{"compound": "SiO2 on Si(001) (model 3)", "system": "Si atom (bonded to 3 Si at 2.35 to 2.49 Å; 2.0 Å from the defect's centre; 7.8 Å into the Si from the interface) at a Si vacancy (charge 0; 8.8 Å into the Si from the interface) in a stack", "method": "HSE06 ΔSCF", "remark": "atoms' shifts narrowly missed their lab check; one small model of the interface; the frozen core made Si's shifts 12% too large in test molecules; not converged with the cell's size", "Si 2p core-level shift relative to the same atom in the defect-free structure [eV]": 0.07}